With DFT-HSE06, we obtain for TiCoCuGa intermetallic (F-43m, no. 216) (P = 4 GPa) a computed bandgap energy of 0.00 eV.